First-principles data

compound, space group, system, theory, remark, result, lab value
hexagonal SRO (SrRuO3), No. 186, P = 15 GPa, r2SCAN, -, lattice parameter a 5.259 Å; c-axis length 4.903 Å; density 6.693 g/cm3; avg. NN distance rNN 2.097 Å, "SrRuO3 (orthorhombic, Pnma) at ambient pressure: density = 6.484 g/cm³"
InGaPSb, R3m, +1.5% uniaxial strain along [11-20], SevenNet-l3i5+D3(BJ) (machine-learned potential), -, total energy per atom referenced to zero strain 0.955 meV per atom; σ_uniaxial (tensile > 0) 0.758 GPa, -
tetragonal NiCrMo2N, No. 123, -, PBEsol, without LO-TO splitting, highest-frequency Γ mode without LO–TO splitting 784 cm⁻¹, -
SrFe2Se6, P-31m, -, HSE06, -, theoretical electronic band gap 0.00 eV, -
Fe3Co2, P-3m1, -4.5% biaxial strain in the (0001) plane, MEAM (force field), -, average volume per atom 12.2 Å^3/atom, -
monoclinic Gd2BaTe3, No. 12, -, r2SCAN, -, theoretical electronic band gap 0.00 eV, -
Sr2TaNO3, Immm, +1.5% biaxial strain in the (001) plane, PBEsol, -, total energy per atom referenced to zero strain 5.981 meV per atom; average in-plane stress (σxx + σyy)/2 (tensile > 0) 4.539 GPa, -
SbInPAs, R3m, at 2 GPa, LDA, -, D(E) averaged from about 0.2 eV below to about 0.2 eV above EF 0.209 states/eV per atom; average band velocity magnitude at EF 5.123 10⁵ m/s, -
cubic In3ScN4, No. 221, -, MS2, -, theoretical electronic band gap 0.21 eV, -
orthorhombic NbK3O2SeS, No. 36, -, r2SCAN, -, directionally averaged hole effective mass (harmonic mean) 1.851 m0; relative energy E_rel (reference: Cm ordering) 0.244 meV per atom, -
Al4B3P3As4, R3m, -, MACE-MPA-0 (machine-learned potential), -, lowest zone-center optical phonon frequency (negative if imaginary) 40.82 cm⁻¹, -
cubic Zn4NiLu, No. 216, -, r2SCAN, -, D(E) averaged from about 0.2 eV below to about 0.2 eV above EF 0.588 states/eV per atom, -
Nb2TiMoSe8, Pmm2, -, rev-vdW-DF2, -, average volume per atom 21.5 Å^3/atom, -
K2SnAs2, Ibam, "+1.6% uniaxial strain along [010], other dimensions held", r2SCAN, -, total energy per atom referenced to zero strain 0.901 meV per atom; σ_uniaxial (tensile > 0) 0.556 GPa, -
tetragonal Cu5Co3, No. 99, -, PBEsol, -, total magnetic moment per atom 0.60 μB per atom, -
monoclinic Pt2Sn2TaTe10, No. 12, -, SCAN+rVV10, -, D(E) averaged from about 0.4 eV below to about 0.4 eV above EF 0.461 states/eV per atom, -
triclinic Tl4SiGeS10, No. 1, in the In4SiGeS10 lattice, HSE06, -, electron effective mass m* 0.28 m0, -
hexagonal Al3PdRh2Zr3, No. 189, -, LDA, doubtful: it includes the strain energy of another functional's geometry, formation enthalpy -0.86 eV atom⁻¹, -
monoclinic Ga8Si3GeO4, No. 5, (100) plane strained biaxially by -3%, r2SCAN, -, average volume per atom 16.1 Å^3/atom, -
In4S2Se3Te, Pm, -, LDA, -, formation enthalpy -0.47 eV atom⁻¹, -
rhombohedral Nb5TiGe3, No. 146, -, HSE06, doubtful: it includes the strain energy of another functional's geometry, formation enthalpy -0.08 eV atom⁻¹, -
trigonal H2Ca2O3, No. 164, [11-20] axis strained uniaxially by -1.6%, r²SCAN+rVV10, -, lattice parameter a 3.472 Å; c-axis length 7.886 Å; density 2.653 g/cm3; avg. NN distance rNN 1.560 Å; min. Ca–1NN distance 2.324 Å; longest Ca–neighbour distance in the first coordination sphere 2.447 Å, -
B3N2As, R32, -, LDA, -, theoretical direct band gap 1.570 eV, -
orthorhombic PdTi martensite, -, [001] axis strained uniaxially by +1%, PBEsol, -, D(E) averaged from about 0.2 eV below to about 0.2 eV above EF 1.148 states/eV per atom; average band velocity magnitude at EF 2.996 10⁵ m/s; total energy per atom referenced to zero strain 0.739 meV per atom; σ_uniaxial (tensile > 0) 1.840 GPa, -